Relaxed structures from a DFT study of Si on C's site near the interface of SiO2 on 4H-SiC(1-100)

They can include metastable forms and reference structures, such as a clean host or a free molecule. Learned potentials proposed many of the starting structures, and made any amorphous part.

A periodic cell (C79H4O69Si113, charge +2), relaxed in r2SCAN:
265
Lattice="12.3112 0 0 0 10.0772 0 -0.1149 0.7693 25.09" pbc="T T T"
Si 7.614 4.745 0.121
C 4.496 7.185 0.146
Si 4.468 5.282 0.152
C 1.46 7.195 0.194
H 3.011 10.058 0.191
Si 10.765 5.147 0.328
Si 1.464 5.305 0.288
C 10.774 7.027 0.329
C 6.051 4.575 1.008
Si 2.994 2.8 1.112
C 9.142 4.552 1.094
Si 2.984 7.775 1.126
Si 5.955 7.824 1.087
Si 6.069 2.648 1.166
Si 9.171 2.661 1.244
Si 12.294 2.672 1.153
C 12.292 4.55 1.165
C 3.011 4.686 1.179
Si 12.288 7.771 1.168
Si 9.336 7.853 1.203
C 3.017 9.644 1.209
C 12.227 9.655 1.201
C 6.097 9.697 1.26
C 9.236 9.74 1.302
C 1.511 2.101 2.029
C 4.517 2.123 2.006
Si 1.483 0.211 2.064
Si 4.521 0.23 2.095
C 7.613 2.106 2.09
C 10.743 2.124 2.072
Si 7.647 0.213 2.164
Si 10.767 0.236 2.166
C 6.119 7.127 2.834
Si 6.098 5.232 2.886
Si 9.158 5.238 2.926
Si 12.27 5.221 2.949
Si 3.021 5.267 2.948
C 9.184 7.13 2.913
C 12.267 7.121 2.927
C 3.021 7.155 2.91
Si 1.495 2.726 3.826
Si 4.549 2.732 3.821
C 1.492 4.613 3.838
C 4.571 4.619 3.792
C 7.628 4.614 3.792
C 10.705 4.618 3.804
Si 1.489 7.765 3.838
Si 4.559 7.768 3.802
Si 7.643 7.754 3.811
Si 10.74 7.752 3.844
C 1.481 9.654 3.835
C 4.563 9.656 3.84
Si 7.633 2.727 3.864
Si 10.727 2.735 3.855
C 7.647 9.637 3.879
C 10.733 9.642 3.886
Si 3.018 0.201 4.737
Si 6.098 0.202 4.745
C 3.024 2.098 4.703
C 6.091 2.097 4.697
C 9.185 2.098 4.721
C 12.264 2.102 4.712
Si 9.194 0.199 4.767
Si 12.272 0.203 4.76
Si 1.488 5.242 5.626
Si 4.572 5.242 5.594
Si 7.642 5.244 5.602
Si 10.719 5.245 5.608
C 1.492 7.136 5.608
C 4.579 7.137 5.571
C 7.65 7.133 5.577
C 10.727 7.133 5.604
Si 3.024 2.721 6.49
Si 6.105 2.718 6.482
Si 9.193 2.721 6.513
Si 12.258 2.724 6.502
C 3.036 4.61 6.492
C 6.104 4.606 6.463
C 9.187 4.61 6.48
C 12.25 4.612 6.495
Si 3.037 7.756 6.499
Si 6.116 7.759 6.485
Si 9.19 7.759 6.502
Si 12.264 7.758 6.518
C 3.026 9.645 6.498
C 6.112 9.645 6.497
C 9.197 9.646 6.518
C 12.267 9.645 6.517
C 4.569 2.09 7.335
C 1.479 2.094 7.365
C 7.647 2.093 7.36
C 10.733 2.102 7.403
Si 1.489 10.276 7.405
Si 4.57 10.272 7.381
Si 7.655 10.276 7.397
Si 10.736 10.28 7.422
Si 6.107 5.236 8.248
C 6.13 7.127 8.244
Si 3.04 5.234 8.294
Si 9.194 5.241 8.277
Si 12.247 5.239 8.294
C 3.047 7.128 8.273
C 9.196 7.133 8.268
C 12.258 7.131 8.291
Si 1.472 2.71 9.146
Si 4.578 2.715 9.099
Si 7.649 2.717 9.141
C 7.642 4.604 9.101
C 4.582 9.625 9.136
Si 10.738 2.725 9.206
C 1.476 4.599 9.152
C 4.594 4.603 9.171
C 10.714 4.616 9.213
Si 4.608 7.742 9.156
Si 1.5 7.754 9.168
Si 7.662 7.758 9.165
Si 10.717 7.76 9.198
C 1.487 9.64 9.172
C 7.667 9.643 9.157
C 10.743 9.648 9.19
C 3.037 2.056 9.922
C 6.096 2.078 9.968
C 9.183 2.087 10.031
Si 3.047 10.236 10.031
Si 6.116 10.271 10.016
C -0.029 2.108 10.12
Si -0.036 10.282 10.108
Si 9.203 10.282 10.069
Si 1.475 5.244 10.929
Si 7.637 5.242 10.857
C 1.509 7.135 10.938
C 4.654 7.119 10.934
C 7.671 7.14 10.941
Si 4.638 5.226 10.996
Si 10.71 5.266 11.03
C 10.703 7.159 10.998
Si 3.024 2.705 11.627
Si 6.057 2.68 11.728
Si 9.2 2.69 11.81
C 3.025 4.594 11.752
C 9.114 4.566 11.779
Si 3.101 7.704 11.788
Si -0.039 7.775 11.82
Si 6.164 7.805 11.843
C 3.064 9.574 11.807
C 6.129 9.678 11.777
Si -0.025 2.763 11.948
C 6.199 4.554 11.865
C -0.051 4.658 11.93
Si 9.167 7.823 11.886
C -0.028 9.636 11.898
C 9.212 9.699 11.855
C 4.505 2.092 12.594
C 7.594 2.116 12.644
C 1.603 2.054 12.666
C 10.724 2.095 12.73
Si 1.562 10.226 12.712
Si 4.582 10.279 12.669
Si 7.638 10.327 12.698
Si 10.754 10.299 12.813
O 8.694 4.946 13.149
O 3.276 6.93 13.239
O 12.236 7.116 13.318
Si 7.154 4.45 13.532
Si 2.987 5.338 13.466
O 6.374 7.483 13.466
O 8.969 7.556 13.513
Si 0.079 5.517 13.615
H 10.652 2.487 13.755
O 7.298 2.837 13.893
O 2.119 2.53 13.963
Si 3.766 2.774 14.133
H 4.619 9.821 14.072
O 1.557 5.25 14.202
O 1.731 9.712 14.239
O 7.599 9.704 14.208
O 4.009 4.402 14.328
Si 7.648 8.072 14.345
O 10.824 9.835 14.385
O 11.365 5.095 14.782
O 6.675 5.126 14.88
O 4.222 2.054 15.479
Si 1.766 8.98 15.679
O 2.795 7.718 15.761
O 7.649 7.767 15.936
Si 11.191 9.381 15.902
O 0.242 8.497 15.962
Si 11.343 4.645 16.331
O 11.064 3.047 16.366
Si 6.12 5.146 16.392
O 5.096 6.401 16.443
O 9.965 8.611 16.588
Si 4.015 7.518 16.822
O 2.28 10.071 16.778
O 11.494 0.562 16.861
Si 4.213 2.821 16.905
O 2.967 3.846 17.035
O 5.499 3.766 16.958
O 0.451 4.9 17.111
O 10.122 5.377 17.075
O 4.642 9.024 17.078
Si 8.526 8.28 17.233
O 7.415 5.242 17.311
Si 11.719 2.019 17.427
O 0.962 2.391 17.681
Si 3.605 10.14 17.72
Si 1.552 3.9 17.784
O 4.175 1.567 17.936
Si 8.817 5.481 18.012
O 7.798 9.552 17.988
O 3.337 7.085 18.241
O 8.721 7.09 18.358
O 11.046 2.236 18.884
O 8.923 4.322 19.169
O 3.251 9.576 19.208
O 1.857 4.308 19.321
O 9.734 9.787 19.525
Si 8.136 10.135 19.482
Si 3.48 8.008 19.559
O 7.959 1.705 19.757
O 12.05 8.236 20.043
O 4.988 7.818 20.111
Si 8.619 3.155 20.275
Si 11.346 2.184 20.471
Si 10.951 9.36 20.494
O 2.343 7.538 20.589
O 7.22 9.257 20.567
Si 1.251 4.358 20.807
O 11.706 0.659 20.906
O 0.215 3.138 21.003
O 0.472 5.78 20.983
Si 0.788 7.368 20.96
O 9.947 2.709 21.103
Si 6.24 8.038 21.082
O 7.001 6.6 21.239
O 7.792 4.042 21.415
O 10.124 8.727 21.713
O 2.461 4.153 21.911
Si 7.903 5.529 22.039
O 9.407 6.188 22.187
O 0.607 7.947 22.465
O 5.546 8.311 22.554
Si 9.655 7.69 22.784
O 2.919 8.97 23.073
O 8.136 8.065 23.297
Si 2.727 4.51 23.454
O 7.408 5.388 23.637
Si 1.377 8.796 23.584
Si 4.44 8.879 23.576
O 4.08 5.427 23.735
O 0.755 10.316 23.675
O 4.949 10.455 23.75
O 10.473 0.822 23.922
O 1.445 5.426 23.884
H 10.68 5.471 24.018
O 10.676 8.068 23.998
O 7.633 10.525 24.142
Si 11.991 1.043 24.572
O 2.854 3.274 24.555
Si 6.054 1.068 24.666
Si 9.123 1.165 24.72
O 6.036 2.682 24.743
Si 7.627 8.715 24.673
O 12.172 2.668 24.761
O 8.942 2.774 24.806

A periodic cell (C79H4O69Si113, charge +2), relaxed in r2SCAN:
265
Lattice="12.3112 0 0 0 10.0772 0 -0.1149 0.7693 25.09" pbc="T T T"
Si 4.459 5.266 0.201
C 1.428 7.187 0.201
C 4.544 7.197 0.223
H 2.97 10.047 0.178
Si 10.681 5.108 0.33
Si 1.422 5.29 0.288
C 10.66 7.006 0.281
C 6.017 4.557 1.015
Si 12.243 2.654 1.138
Si 2.963 2.799 1.114
C 9.067 4.557 1.083
Si 6.015 2.683 1.154
Si 9.126 2.697 1.211
C 12.242 4.546 1.155
C 2.966 4.69 1.185
Si 2.965 7.779 1.166
Si 12.242 7.773 1.188
Si 6.032 7.902 1.176
Si 9.307 7.885 1.236
C 2.983 9.643 1.2
C 12.175 9.642 1.176
C 6.076 9.74 1.199
C 9.128 9.697 1.172
Si 1.441 0.209 2.049
C 1.468 2.098 2.018
C 4.473 2.127 2.016
Si 4.502 0.248 2.062
Si 7.598 0.232 2.118
Si 10.693 0.22 2.109
C 7.577 2.108 2.06
C 10.687 2.104 2.059
Si 6.073 5.226 2.858
Si 9.12 5.218 2.883
Si 12.236 5.207 2.942
C 6.106 7.135 2.873
C 9.154 7.127 2.89
C 12.24 7.112 2.929
C 2.997 7.151 2.928
Si 2.99 5.261 2.954
Si 1.462 2.719 3.818
Si 4.516 2.732 3.812
Si 7.604 2.725 3.835
Si 10.691 2.721 3.837
C 1.46 4.607 3.835
C 4.545 4.622 3.789
C 7.599 4.616 3.784
C 10.67 4.61 3.79
Si 1.464 7.763 3.843
Si 4.54 7.772 3.813
Si 7.622 7.763 3.826
Si 10.721 7.756 3.843
C 1.448 9.65 3.821
C 7.622 9.643 3.848
C 10.689 9.638 3.846
C 4.539 9.657 3.817
Si 2.994 0.201 4.72
Si 6.073 0.205 4.726
Si 9.159 0.201 4.748
Si 12.236 0.202 4.737
C 2.992 2.096 4.7
C 6.065 2.098 4.686
C 9.153 2.095 4.71
C 12.23 2.097 4.704
Si 1.463 5.235 5.621
Si 4.551 5.239 5.586
Si 7.62 5.238 5.588
Si 10.692 5.233 5.592
C 1.469 7.13 5.608
C 4.558 7.135 5.577
C 7.636 7.131 5.58
C 10.702 7.126 5.595
Si 2.999 2.716 6.483
Si 6.084 2.715 6.47
Si 9.169 2.716 6.501
Si 12.234 2.717 6.493
C 3.014 4.606 6.486
C 6.083 4.603 6.457
C 9.164 4.605 6.472
C 12.225 4.606 6.487
Si 3.018 7.752 6.497
Si 6.097 7.757 6.483
Si 9.171 7.756 6.5
Si 12.243 7.753 6.511
C 3.004 9.64 6.486
C 6.092 9.643 6.484
C 9.175 9.642 6.505
C 12.239 9.64 6.499
C 4.548 2.086 7.328
C 1.455 2.088 7.36
C 7.625 2.088 7.352
C 10.71 2.096 7.396
Si 1.466 10.271 7.392
Si 4.55 10.268 7.37
Si 7.634 10.273 7.386
Si 10.714 10.275 7.412
Si 6.092 5.23 8.24
C 6.116 7.122 8.242
Si 3.024 5.228 8.287
Si 9.179 5.233 8.267
Si 12.23 5.231 8.285
C 3.032 7.122 8.271
C 9.183 7.127 8.265
C 12.242 7.124 8.284
Si 1.455 2.702 9.141
Si 4.561 2.708 9.092
Si 7.633 2.71 9.132
C 1.462 4.592 9.144
C 7.627 4.598 9.093
C 4.566 9.619 9.129
C 7.653 9.636 9.149
Si 10.722 2.716 9.198
C 4.58 4.597 9.165
C 10.7 4.607 9.205
Si 1.486 7.747 9.163
Si 4.594 7.735 9.154
Si 7.648 7.752 9.16
Si 10.704 7.753 9.193
C 1.471 9.633 9.163
C 10.73 9.641 9.185
C 3.02 2.05 9.921
C 6.081 2.071 9.961
C 9.168 2.079 10.023
Si 3.031 10.229 10.025
Si 6.102 10.264 10.008
C -0.043 2.099 10.118
Si -0.046 10.274 10.106
Si 9.19 10.274 10.062
Si 7.63 5.234 10.847
Si 1.468 5.235 10.919
C 1.5 7.126 10.935
C 4.645 7.111 10.936
C 7.663 7.132 10.938
Si 4.63 5.217 10.989
Si 10.704 5.256 11.019
C 10.696 7.15 10.993
Si 3.012 2.694 11.627
Si 6.048 2.672 11.72
C 3.016 4.587 11.75
Si 9.192 2.679 11.801
C 9.11 4.555 11.766
Si 3.092 7.697 11.789
Si -0.046 7.765 11.816
Si 6.158 7.797 11.843
C 3.056 9.566 11.805
C 6.122 9.67 11.772
C 9.205 9.69 11.85
Si -0.032 2.749 11.947
C 6.193 4.546 11.857
C -0.055 4.645 11.918
Si 9.161 7.813 11.88
C -0.03 9.626 11.905
C 4.499 2.084 12.591
C 7.586 2.107 12.636
C 1.596 2.036 12.68
C 10.714 2.082 12.729
Si 1.564 10.203 12.736
Si 4.577 10.272 12.664
Si 7.632 10.319 12.692
Si 10.748 10.286 12.812
O 8.694 4.938 13.135
O 3.263 6.935 13.252
O 12.229 7.102 13.314
Si 7.155 4.441 13.516
Si 2.985 5.336 13.462
O 6.376 7.483 13.469
O 8.97 7.548 13.51
Si 0.082 5.502 13.595
H 10.637 2.48 13.752
O 7.294 2.831 13.886
O 2.119 2.524 13.972
Si 3.767 2.773 14.129
H 4.616 9.815 14.068
O 1.555 5.243 14.196
O 7.6 9.7 14.205
O 4.013 4.402 14.32
Si 7.654 8.069 14.345
O 1.774 9.658 14.259
O 10.83 9.809 14.383
O 11.371 5.056 14.752
O 6.695 5.128 14.864
O 4.229 2.067 15.482
Si 1.793 8.96 15.725
O 2.809 7.69 15.929
O 7.681 7.769 15.94
Si 11.214 9.374 15.901
O 0.261 8.482 15.979
Si 11.365 4.648 16.309
O 11.069 3.057 16.389
Si 6.155 5.158 16.376
O 5.162 6.438 16.416
O 9.988 8.634 16.623
O 11.548 0.573 16.824
O 2.298 10.077 16.809
Si 4.226 2.854 16.896
O 5.516 3.791 16.949
Si 4.124 7.555 16.892
O 2.99 3.89 17.023
O 10.155 5.425 17.017
O 0.47 4.915 17.09
O 4.697 9.093 17.059
Si 8.553 8.259 17.248
O 7.454 5.23 17.292
Si 11.758 2.02 17.416
O 0.998 2.41 17.655
Si 3.642 10.177 17.722
Si 1.572 3.923 17.767
O 4.183 1.612 17.941
Si 8.865 5.461 17.975
O 7.803 9.496 18.046
O 3.714 7.118 18.413
O 8.75 7.061 18.365
O 11.104 2.19 18.884
O 9.026 4.254 19.069
O 3.341 9.615 19.228
O 1.874 4.33 19.307
O 9.791 9.775 19.523
Si 8.198 10.112 19.507
O 8.005 1.673 19.728
Si 3.586 8.088 19.693
O 12.131 8.255 19.979
Si 8.682 3.129 20.205
Si 11.396 2.171 20.471
Si 11.026 9.35 20.471
O 2.367 7.544 20.567
O 4.935 8.045 20.616
O 7.328 9.235 20.666
Si 1.277 4.373 20.798
O 11.755 0.649 20.92
Si 0.818 7.374 20.933
O 0.256 3.139 20.995
O 0.486 5.791 20.962
O 9.988 2.698 21.076
O 7.822 4.043 21.262
Si 6.381 8.061 21.27
O 7.013 6.585 21.398
O 10.238 8.63 21.659
O 2.482 4.191 21.906
Si 7.919 5.408 22.107
O 9.357 6.206 22.309
O 0.642 7.965 22.432
Si 9.719 7.716 22.806
O 5.892 8.237 22.998
O 2.973 8.888 23.094
O 8.368 8.386 23.433
Si 2.72 4.538 23.46
O 7.431 4.974 23.601
Si 1.388 8.784 23.587
Si 4.446 8.918 23.721
O 0.768 10.305 23.677
O 4.938 10.472 23.716
O 4.054 5.48 23.754
O 10.447 0.812 23.87
O 7.575 0.864 23.895
O 1.418 5.436 23.875
H 10.65 5.437 24.024
O 10.796 8.031 24.001
Si 7.127 7.888 24.34
Si 11.949 1.027 24.536
Si 6.101 1.147 24.574
Si 9.032 1.207 24.573
O 2.83 3.297 24.55
O 12.155 2.647 24.747
O 5.879 2.742 24.744
O 9.043 2.818 24.796
Si 7.418 5.708 25.07

A periodic cell (C79H4O69Si113, charge +3, net moment 1 μB), relaxed in r2SCAN:
265
Lattice="12.3112 0 0 0 10.0772 0 -0.1149 0.7693 25.09" pbc="T T T"
Si 7.614 4.746 0.119
Si 4.468 5.284 0.149
C 4.495 7.186 0.144
C 1.46 7.196 0.192
H 3.011 10.06 0.19
Si 10.766 5.149 0.324
Si 1.464 5.306 0.285
C 10.773 7.029 0.327
C 6.051 4.577 1.009
Si 2.994 2.802 1.11
C 9.142 4.554 1.094
Si 2.984 7.777 1.121
Si 5.954 7.826 1.081
Si 6.068 2.65 1.163
Si 9.172 2.663 1.242
Si 12.294 2.674 1.15
C 12.292 4.552 1.165
C 3.011 4.688 1.179
Si 12.288 7.773 1.163
Si 9.335 7.856 1.198
C 3.017 9.646 1.208
C 12.228 9.657 1.2
C 6.097 9.7 1.258
C 9.237 9.742 1.3
C 1.511 2.103 2.03
C 4.517 2.125 2.007
Si 1.483 0.213 2.059
Si 4.522 0.233 2.09
C 7.613 2.108 2.09
C 10.743 2.126 2.072
Si 7.647 0.216 2.159
Si 10.767 0.238 2.161
C 6.118 7.13 2.833
Si 6.097 5.234 2.88
Si 9.158 5.24 2.92
Si 12.27 5.223 2.945
Si 3.02 5.27 2.945
C 9.184 7.132 2.911
C 12.267 7.123 2.926
C 3.021 7.157 2.91
Si 1.495 2.728 3.822
Si 4.549 2.735 3.817
C 1.492 4.615 3.839
C 4.571 4.622 3.793
C 7.628 4.617 3.793
C 10.705 4.62 3.805
Si 1.489 7.767 3.833
Si 4.56 7.771 3.796
Si 7.642 7.756 3.804
Si 10.74 7.754 3.838
C 1.482 9.656 3.835
C 4.563 9.659 3.84
Si 7.633 2.73 3.859
Si 10.727 2.737 3.85
C 7.648 9.64 3.878
C 10.734 9.644 3.885
Si 3.019 0.204 4.732
Si 6.098 0.205 4.739
C 3.025 2.1 4.705
C 6.091 2.101 4.699
C 9.185 2.101 4.721
C 12.264 2.103 4.713
Si 9.194 0.201 4.761
Si 12.273 0.205 4.755
Si 1.488 5.245 5.621
Si 4.571 5.246 5.588
Si 7.641 5.247 5.595
Si 10.718 5.247 5.601
C 1.492 7.138 5.609
C 4.579 7.14 5.572
C 7.649 7.136 5.576
C 10.727 7.135 5.603
Si 3.024 2.724 6.484
Si 6.104 2.723 6.476
Si 9.193 2.723 6.505
Si 12.261 2.725 6.495
C 3.036 4.613 6.494
C 6.104 4.61 6.465
C 9.186 4.612 6.482
C 12.248 4.613 6.497
Si 3.038 7.76 6.494
Si 6.115 7.763 6.478
Si 9.19 7.762 6.493
Si 12.264 7.76 6.511
C 3.027 9.648 6.5
C 6.113 9.649 6.498
C 9.197 9.648 6.518
C 12.268 9.647 6.517
C 4.57 2.095 7.337
C 1.48 2.096 7.367
C 7.648 2.097 7.361
C 10.734 2.101 7.402
Si 1.491 10.278 7.401
Si 4.571 10.277 7.377
Si 7.656 10.28 7.388
Si 10.738 10.278 7.414
Si 6.103 5.243 8.241
C 6.13 7.133 8.244
Si 3.038 5.24 8.288
Si 9.192 5.245 8.269
Si 12.25 5.241 8.288
C 3.048 7.133 8.275
C 9.195 7.135 8.266
C 12.258 7.131 8.292
Si 1.475 2.711 9.14
Si 4.572 2.722 9.093
Si 7.647 2.723 9.13
C 7.64 4.608 9.105
C 4.586 9.632 9.14
Si 10.751 2.722 9.19
C 1.474 4.6 9.155
C 4.593 4.61 9.175
C 10.708 4.611 9.218
Si 4.608 7.749 9.152
Si 1.5 7.756 9.166
Si 7.661 7.764 9.155
Si 10.717 7.756 9.189
C 1.491 9.642 9.174
C 10.747 9.645 9.191
C 7.669 9.651 9.159
C 3.037 2.061 9.928
C 6.097 2.087 9.967
C 9.185 2.09 10.029
Si 3.048 10.24 10.032
Si 6.119 10.279 10.013
C -0.028 2.106 10.122
Si -0.03 10.277 10.106
Si 9.212 10.274 10.061
Si 7.616 5.255 10.844
Si 1.474 5.247 10.926
C 1.508 7.135 10.941
C 4.655 7.133 10.938
C 7.668 7.147 10.94
Si 4.619 5.242 10.99
Si 10.729 5.254 11.021
C 10.697 7.146 10.999
Si 3.02 2.713 11.629
Si 6.032 2.699 11.708
Si 9.241 2.666 11.781
C 3.019 4.6 11.757
C 9.072 4.569 11.818
Si 3.099 7.712 11.793
Si -0.036 7.767 11.825
Si 6.165 7.813 11.848
C 3.07 9.581 11.811
C 6.138 9.7 11.785
Si -0.015 2.758 11.941
C 6.187 4.569 11.873
C 12.254 4.65 11.937
Si 9.169 7.816 11.884
C -0.024 9.63 11.899
C 9.223 9.696 11.853
C 4.505 2.104 12.602
C 1.603 2.05 12.677
C 7.569 2.134 12.661
C 10.72 2.084 12.736
Si 1.565 10.219 12.722
Si 4.582 10.289 12.679
Si 7.667 10.309 12.703
Si 10.77 10.28 12.822
O 8.701 4.913 13.161
O 3.277 6.938 13.241
O 12.226 7.11 13.321
Si 7.109 4.496 13.527
Si 2.981 5.349 13.472
O 6.382 7.48 13.468
O 8.964 7.53 13.507
Si 0.072 5.514 13.628
H 10.646 2.486 13.757
O 7.404 2.859 13.856
O 2.114 2.531 13.968
Si 3.756 2.785 14.147
H 4.628 9.833 14.082
O 1.552 5.252 14.204
O 1.734 9.703 14.243
O 7.622 9.697 14.21
O 4.008 4.412 14.326
Si 7.656 8.063 14.359
O 10.823 9.826 14.387
O 11.354 5.081 14.782
O 6.657 5.101 14.899
O 4.239 2.066 15.48
Si 1.766 8.97 15.689
O 2.797 7.709 15.764
O 7.654 7.757 15.941
Si 11.195 9.372 15.913
O 0.241 8.483 15.956
Si 11.34 4.636 16.34
O 11.061 3.039 16.367
Si 6.112 5.146 16.428
O 5.097 6.402 16.449
O 9.962 8.607 16.586
Si 4.012 7.517 16.835
O 2.276 10.066 16.781
O 11.507 0.559 16.853
Si 4.207 2.818 16.921
O 2.962 3.843 17.027
O 5.496 3.763 16.982
O 0.452 4.896 17.103
O 10.121 5.375 17.075
O 4.637 9.023 17.081
Si 8.529 8.276 17.248
O 7.426 5.239 17.309
Si 11.72 2.014 17.433
O 0.961 2.39 17.68
Si 3.598 10.132 17.732
Si 1.549 3.899 17.788
O 4.166 1.561 17.94
Si 8.824 5.475 18.025
O 7.796 9.548 17.988
O 3.334 7.08 18.247
O 8.724 7.084 18.365
O 11.043 2.225 18.885
O 8.928 4.313 19.172
O 3.243 9.567 19.215
O 1.858 4.31 19.321
O 9.735 9.776 19.517
Si 8.137 10.13 19.486
Si 3.476 7.999 19.571
O 7.961 1.699 19.758
O 12.044 8.225 20.043
O 4.987 7.812 20.113
Si 8.621 3.147 20.282
Si 11.347 2.175 20.474
Si 10.949 9.351 20.495
O 2.338 7.526 20.595
O 7.22 9.251 20.565
Si 1.25 4.354 20.809
O 11.705 0.649 20.905
O 0.22 3.127 20.997
O 0.466 5.771 20.986
Si 0.781 7.359 20.964
O 9.95 2.702 21.106
Si 6.24 8.033 21.084
O 7 6.595 21.237
O 7.792 4.036 21.415
O 10.114 8.725 21.711
O 2.462 4.149 21.91
Si 7.902 5.524 22.039
O 9.407 6.184 22.189
O 0.601 7.945 22.466
O 5.548 8.309 22.555
Si 9.652 7.686 22.783
O 2.918 8.968 23.069
O 8.133 8.058 23.298
Si 2.729 4.508 23.452
O 7.406 5.383 23.637
Si 1.376 8.797 23.579
Si 4.438 8.88 23.572
O 4.081 5.426 23.735
O 0.756 10.318 23.674
O 4.947 10.455 23.748
O 10.473 0.824 23.92
O 1.446 5.424 23.884
H 10.681 5.469 24.015
O 10.674 8.07 23.997
O 7.633 10.525 24.14
Si 11.992 1.045 24.568
O 2.855 3.274 24.556
Si 6.052 1.07 24.662
Si 9.123 1.167 24.715
O 6.036 2.685 24.742
Si 7.625 8.717 24.669
O 12.173 2.67 24.761
O 8.942 2.776 24.805
